Task: estimate the ωB97X-D3(BJ) result for the gas-phase oxidative addition Ir(acac)(cod) + HCl → IrH(acac)(cod)Cl (acac: acetylacetonate, cod: 1,5-cyclooctadiene).
Answer: partial charge on the product's iridium atom (Hirshfeld scheme) 0.30 e

Q: What does ωB97X-D3(BJ) give for the oxidative-addition pathway from Ir(acac)(CO)$_{2}$ + SiH$_{2}$Cl$_{2}$ to IrH(SiHCl$_{2}$)(acac)(CO)$_{2}$ in the gas phase (acac: acetylacetonate)?
A: The partial charge on the product's iridium atom (Hirshfeld scheme) is 0.12 e.